Computed values

EuSiZn in P6₃/mmc, (0001) face, terminated by half a layer of Eu, with ZnSi beneath by r²SCAN => direction-averaged surface stress (tensile positive) -0.4 N/m
ZnPt3O6 in Cmmm, N on O's site, site 8p at 0.21 0.37 0 by r2SCAN with HSE06 band edges => zero-phonon line energy E_ZPL for capture of an electron by the defect with charge 0 1.01 eV, relaxation energy E_rel (electron capture, initial charge 0) 0.60 eV, mean phonon energy of the q → q − 1 electron-capture transition with q = 0 41 meV, lower limit of the Huang-Rhys parameter for electron capture at q = 0 14.6, classical activation energy for non-radiative electron capture by a centre of charge 0 0.07 eV
nickel(II) niobate in P4₂/mnm, (110) face, terminated by 2 O, with O beneath, from the bulk band edges by HSE => E_vac − E_CBM 4.84 eV
CaFeO3 in Pnma by r²SCAN => formation energy -2.27 eV per atom
ordered CaI₁.₅Br₀.₅ in P3̄m1 by r2SCAN+rVV10 => atomic volume 38.6 Å3/atom
MgSi₀.₃₇₅Ge₀.₆₂₅N₂ in Pna2₁, chemically disordered alloy by r²SCAN => atomic volume 11.3 Å3/atom
Ba8Al10O5(BO3)12 in P-1, Mg on Al's site, site 2i at 0.4 0.37 0.19 by r2SCAN with HSE06 band edges (remark: further charges may be stable) => zero-phonon line energy E_ZPL for capture of an electron by the defect with charge 0 4.44 eV, relaxation energy E_rel (electron capture, initial charge 0) 1.67 eV, mean phonon energy of the q → q − 1 electron-capture transition with q = 0 82 meV, lower limit of the Huang-Rhys parameter for electron capture at q = 0 20.2, classical activation energy for non-radiative electron capture by a centre of charge 0 1.15 eV, Eem (radiative e⁻ capture, initial charge 0) 2.77 eV
Sr2GaTaO6 in I4/m, La on Sr's site, in the growth that favours it most by r2SCAN with HSE06 band edges (remark: further charges may be stable) => defect formation energy E^f for a mid-gap Fermi level -0.62 eV
SSb₂Se₂ in R3̄m by r2SCAN+rVV10 => monolayer EA 4.79 eV, layer thickness between outermost atomic planes 6.67 Å, monolayer strain on release from the crystal -0.3 %, interlayer distance in the bulk crystal 9.52 Å, shortest distance between atoms in adjacent layers 3.68 Å
CaSeO4 in I41/a, self-trapped hole by r²SCAN => self-trapping energy EST 0.82 eV, level position above the VBM 2.22 eV, lattice deformation energy 1.40 eV
K2NiF4-type calcium orthosilicate, Ca vacancy defect by r2SCAN with HSE06 band edges => number of singly occupied orbitals in the -1 charge state 1, number of singly occupied orbitals in the -2 charge state 0.00
S₁₁Ta₂Tl₄ in P1̄, (110) face, TlS₃-terminated, with Tl beneath, from the bulk band edges by r2SCAN+rVV10 => ionization potential (IP) 5.09 eV
Sc₀.₇₅Y₀.₂₅AlO₃ in Pnma, chemically disordered alloy by r²SCAN => atomic volume 9.5 Å3/atom
S₂Sc₃Si in Immm, (103) face, S2Sc3Si-terminated, with S2Sc3Si beneath by r²SCAN => change in distance of the outermost Sc atoms from the slab midplane on relaxation -0.14 Å, change in distance of the outermost S atoms from the slab midplane on relaxation 0.03 Å, change in distance of the outermost Si atoms from the slab midplane on relaxation 0.21 Å
CaMgAg in Pnma, (001) surface, ending in Mg over Ag by r²SCAN => direction-averaged surface stress (tensile positive) 0.3 N/m
Al₂P₄Sr₃ in C2/c, antisite Al on the P sublattice, 8f site, fractional coordinates 0.12, 0.32, 0.02 by r2SCAN with HSE06 band edges => number of singly occupied orbitals in the +4 charge state 0.00, number of singly occupied orbitals in the +2 charge state 0.00, number of singly occupied orbitals in the +1 charge state 1, number of singly occupied orbitals in the 0 charge state 2, number of singly occupied orbitals in the -1 charge state 1, number of singly occupied orbitals in the -2 charge state 0.00
P₆Rb₄Se₁₈Th₂ in P1̄, H at an interstitial site, at the chemical potential limit most favorable to the defect by r2SCAN+rVV10 with HSE06 band edges => defect formation energy E^f for a mid-gap Fermi level 1.56 eV
α-quartz germanium(IV) oxide, H at an interstitial site by PBE0 (remark: the host may rearrange around H_i(-1)) => (+/-) charge transition level above the VBM 5.19 eV
ordered Mg₀.₅Cd₀.₅Te in Pm, (101̄) face, terminated by half a layer of Cd, with Te beneath and, on the other side, terminated by half a layer of Cd, with 2 Te beneath by r2SCAN+rVV10 => avg. surface energy γs 0.36 J/m2, offset of the empty surface band minimum below the bulk CBM 0.25 eV, mean tensile surface stress averaged over in-plane directions 0.1 N/m
Cd₂Cl₆Mg in C2/m by r2SCAN+rVV10 => formation energy -1.69 eV per atom
CaF₁₂Sb₂ in C2 by r2SCAN+rVV10 => monolayer EA 5.26 eV, layer thickness between outermost atomic planes 7.07 Å, interlayer distance in the bulk crystal 9.43 Å, shortest distance between atoms in adjacent layers 2.81 Å
Mn₃Ni₀.₇₅Cu₀.₂₅N in Pm3̄m, chemically disordered alloy by r²SCAN => formation energy -0.36 eV per atom
Mg₆SSe₅ in C2/m, substitutional vanadium impurity at the Mg site, 4i site at (0.26, 0, 0.75) by HSE => (+/0) charge transition level above the VBM 0.84 eV, donor ionization energy (+/0) 1.94 eV
Ag₂AsCuO₄ in P1, substitutional Ni impurity at the Cu site by r2SCAN with HSE06 band edges (remark: further charges may be stable) => number of singly occupied orbitals in the +1 charge state 2